Computed values

| Crystal | Space group | Case | Method | Remark | Result |
|---|---|---|---|---|---|
| Al2O3 on In3GaZn2O8 (both amorphous) | - | Al atom (bonded to 3 O at 1.72 to 1.80 Å and 1 Al at 2.75 Å; 1.6 Å from the defect's centre; 0.4 Å into the amorphous Al2O3 from the interface) at an O vacancy (charge 0; 1.2 Å into the amorphous Al2O3 from the interface) in a stack | HSE06 ΔSCF | atoms' shifts narrowly missed their lab check; one small model of the interface; the frozen core made Al's shifts 12% off in test molecules | defect-induced shift in the Al 2p binding energy of the same atom -0.52 eV |
| α-Al2O3 | - | defect pair of fluorine substituting for oxygen and calcium substituting for aluminum, charge -2, atom: Al with 1 F at 1.79 Å and 5 O at 1.89 to 2.02 Å, 1.8 Å from the defect | HSE06 ΔSCF on r²SCAN geometries | such values missed their lab check, which had only other elements | Al 2p core-level shift (CLS) referenced to the ideal bulk crystal -1.07 eV |
| cubic C | Fd-3m, #227 | defect pair of a silicon substitutional and an aluminum substitutional, charge +1, atom: Al with 9 C at 1.78 to 2.17 Å and 1 Si at 2.22 Å, part of the defect | HSE06 ΔSCF on r²SCAN geometries | such values missed their lab check, which had only other elements; one k-point can split like atoms by about 0.3 eV | Al 2p BE shift referenced to the aluminum-on-carbon defect with charge -1 5.38 eV |
| B1 MgO | - | defect pair of fluorine substituting for oxygen and aluminum substituting for magnesium, charge 0, atom: Al with 5 O at 1.92 to 2.22 Å, part of the defect | HSE06 ΔSCF on r²SCAN geometries | such values missed their lab check, which had only other elements | Al 2p BE shift referenced to the aluminum-on-magnesium defect with charge +1 -2.40 eV |
| ordered Hf0.5Zr0.5O2 | Pc, #7 | defect pair of gallium substituting for hafnium and aluminum substituting for hafnium, polar orthorhombic phase, Hf and Zr in alternate (001) planes, charge -2, atom: Al with 6 O at 1.86 to 2.16 Å, part of the defect | r²SCAN ΔSCF | such values missed their lab check, which had only other elements | Al 2p BE shift referenced to the aluminum-on-hafnium defect with charge -1 -0.52 eV; Al 2p BE shift due to initial-state effects, relative to the Al-on-Hf defect at q = -1 -0.55 eV; final-state contribution to the Al 2p core-level shift relative to Al on the Hf site in charge state -1 0.03 eV |
| amorphous Al2O3 film on bixbyite-phase In2O3(001) | - | Al atom (bonded to 3 O at 1.74 to 1.81 Å and 1 Al at 2.69 Å; 1.5 Å from the defect's centre; 0.9 Å into the amorphous Al2O3 from the interface) at an O vacancy (charge 0; 1.9 Å into the amorphous Al2O3 from the interface) in a stack | PBEsol ΔSCF on HSE06 geometries | atoms' shifts narrowly missed their lab check; one small model of the interface; the frozen core made Al's shifts 12% off in test molecules | Al 2p chemical shift from the average binding energy in the bulk-like region of the amorphous Al2O3 in the absence of the defect -1.69 eV; Al 2p core-level shift in the initial-state approximation, relative to the average for atoms inside the amorphous Al2O3 in the absence of the defect -0.83 eV; final-state relaxation component of the aluminum 2p photoemission shift from the average line inside the amorphous Al2O3 before the defect is introduced -0.86 eV |
| amorphous Al2O3 between TiN(001) electrodes | - | Al atom (bonded to 5 O at 1.82 to 2.11 Å and 1 N at 2.00 Å; bonded to the added O; 2.0 Å into the amorphous Al2O3 from the electrode's outer plane) at interstitial O (1.9 Å into the amorphous Al2O3 from the electrode's outer plane) in a stack | PBEsol ΔSCF on r²SCAN geometries | atoms' shifts narrowly missed their lab check; one small model of the interface; the stack has a lower, rebuilt form; includes a wider rearrangement of the stack; the shift's zero is unsure by a few tenths of an eV; the frozen core made Al's shifts 12% off in test molecules | Al 2p core-level shift relative to the mean binding energy 3 to 5.5 Å from the metal in defect-free amorphous Al2O3 -0.71 eV; frozen-orbital (initial-state) contribution to the Al 2p BE shift relative to the mean line of defect-free amorphous Al2O3 at 3–5.5 Å from the metal -0.29 eV; final-state term of ΔEB(Al 2p) relative to the mean EB at 3–5.5 Å from the metal in defect-free amorphous Al2O3 -0.42 eV |
| Al2O3 on InGaZnO4 (both amorphous) | - | Al atom (bonded to 4 O at 1.74 to 1.79 Å; 2.2 Å from the defect's centre; 0.1 Å into the amorphous InGaZnO4 from the interface) at an O vacancy (charge 0; 0.2 Å into the amorphous InGaZnO4 from the interface) in a stack | HSE06 ΔSCF | atoms' shifts narrowly missed their lab check; one small model of the interface; the frozen core made Al's shifts 12% off in test molecules; the band offset between the layers probably has the wrong sign | Al 2p chemical shift from the average binding energy in the bulk-like region of the amorphous Al2O3 in the absence of the defect -0.43 eV |